Calculated properties

Q: What does AM05 give for a neutral H interstitial in SrPtSb (P-6m2) (24-atom cell, from the pure elements)?
A: The defect formation enthalpy ΔHf is -0.3 eV.

Q: What does rev-vdW-DF2 give for TiZrSe4 (P2/m, no. 10)?
A: The DOS within ~0.4 eV of EF is 0.277 states/eV per atom.

Q: What does r2SCAN give for arsenic-site selenium (next to 4 In) in GaIn7P4As4 (Pmm2, no. 25) (1 in every 8 substituted)?
A: The a-axis lattice constant is 8.456 Å, the cell parameter along the b axis is 8.427 Å, the unit-cell edge length c is 5.986 Å, the mean distance between the dopant and its 4 nearest neighbours is 2.734 Å and the volumetric strain based on volume per atom is 1.342 %.

Q: What does AM05 give for FeZr3Hf3Se2 (P31m, no. 157)?
A: The DOS within ~0.4 eV of EF is 0.726 states/eV per atom.

Task: estimate the HSE06 result for NiIr2Ge4(110) (C2/m, no. 12) (10.1 Å thick film) (remark: doubtful: it includes the strain energy of another functional's geometry).
Answer: specific surface energy 1.5 J m⁻²

Task: estimate the HSE06 result for Zr3ScY2N6(010) (C2/m, no. 12) (14.7 Å thick film).
Answer: calculated band gap 0.0 eV

Q: What does r2SCAN give for tin-site niobium (site 1 of 3) in Sn3HfO8 (Cm, no. 8) (1 in every 9 substituted) (remark: doubtful: a missing or small moment may come from starting with too little spin, or none)?
A: The substitution energy is -2.0 eV.

Q: What does PBEsol give for Ag5Au6Ge (Immm, no. 71)?
A: The cell volume per atom is 17 A^3/atom.

Task: estimate the r2SCAN0 result for calcium-site sodium in MgCa2BaSi2O8 (P-3, no. 147) (1 in every 6 substituted).
Answer: calculated E_LUMO − E_HOMO 0.000 eV, total magnetic moment per cell 1 Bohr magnetons and largest local spin magnetic moment μ_spin 0.264 Bohr magnetons

Task: estimate the r2SCAN+SOC result for strontium-site barium in Sn3GaAg4Sr2 (C222, no. 21) (1 in every 6 substituted).
Answer: DOS within ~0.4 eV of EF 0.440 states/eV per atom

Q: What does PBEsol give for a neutral yttrium-on-palladium antisite defect in PdYAs2 (C2/m, no. 12) (32-atom supercell, referenced to the pure elements) (remark: doubtful: it relaxed to a cell whose proportions differ from the given one's by over 8%)?
A: The defect formation enthalpy ΔHf is -0.8 eV.

Q: What does EAM (force field) give for Fe2Pd3Ni (C2/m)?
A: The minimum optical phonon frequency ω_min at the Γ point (imaginary modes negative) is 95.30 cm-1.

Task: estimate the HSE06 result for selenium-site bismuth (site 1 of 2) in Zn5CdS4Se2 (Pm, no. 6) (1 in every 4 substituted) (remark: doubtful).
Answer: total magnetic moment per cell 0.001 Bohr magnetons and largest local spin magnetic moment μ_spin 0.000 Bohr magnetons

Q: What does HSE06 give for zirconium-site hafnium (site 2 of 2) in Zr3Y4O12 (P-1, no. 2) (1 in every 6 substituted)?
A: The calculated widest gap in the density of states around EF is 5.903 eV and the calculated E_LUMO − E_HOMO is 5.903 eV.

Q: What does r2SCAN+SOC give for Ti2MoC2N (Imm2)?
A: The DOS within ~0.4 eV of EF is 0.357 states/eV per atom.

Q: What does PBEsol give for Hf6CN2(11-20) (P-31m, no. 162) (8.3 Å thick film) (remark: doubtful)?
A: The DOS within ~0.2 eV of EF is 1.071 states/eV per atom.